DFT results

| Crystal | Symmetry | Case | Method | Result |
|---|---|---|---|---|
| L12 MgAg3 | Pm-3m | - | CHGNet 0.3.0 (machine-learned potential) | lowest q = 0 optical phonon frequency ν_opt (minus sign if imaginary) 72.61 cm⁻¹ |
| TiSiC2 | P3m1 | - | GGA-PBE | lowest q = 0 optical phonon frequency ν_opt (minus sign if imaginary) 59.74 cm⁻¹ |
| ScNbB4 | P6/mmm | - | GGA-PBEsol | lowest q = 0 optical phonon frequency ν_opt (minus sign if imaginary) 248.9 cm⁻¹ |
| cubic perovskite SrTaO3 | Pm-3m | - | MACE-MPA-0 (machine-learned potential) | lowest q = 0 optical phonon frequency ν_opt (minus sign if imaginary) 69.54 cm⁻¹ |
| orthorhombic FeS2 | - | - | DFT-LDA | lowest q = 0 optical phonon frequency ν_opt (minus sign if imaginary) 212.9 cm⁻¹ |
| Ti2N2O | Imm2 | on the lattice of Ge2N2O | GGA-PBEsol | lowest q = 0 optical phonon frequency ν_opt (minus sign if imaginary) 152.2 cm⁻¹; average high-frequency dielectric constant 6.569; static refractive index n(0) averaged over directions 2.563 |
| C11b NbSi2 | - | +1% biaxial strain in the (001) plane | DFT-LDA | lowest q = 0 optical phonon frequency ν_opt (minus sign if imaginary) 256.2 cm⁻¹ |
| Mg2STe | P-4m2 | - | PET-OMat-S (machine-learned potential) | lowest q = 0 optical phonon frequency ν_opt (minus sign if imaginary) 88.15 cm⁻¹ |
| WMo7 | P2/m | - | MACE-MPA-0 (machine-learned potential) | lowest q = 0 optical phonon frequency ν_opt (minus sign if imaginary) 103.4 cm⁻¹ |
| CoZrP2 | P4/nmm | - | MACE-MPA-0 (machine-learned potential) | lowest q = 0 optical phonon frequency ν_opt (minus sign if imaginary) 93.37 cm⁻¹ |
| BiSbI6 | - | freestanding sheet | GGA-PBEsol | lowest q = 0 optical phonon frequency ν_opt (minus sign if imaginary) 26.31 cm⁻¹ |
| B1 ZrN | - | +3% biaxial strain in the (001) plane | RPBE | lowest q = 0 optical phonon frequency ν_opt (minus sign if imaginary) 385.9 cm⁻¹ |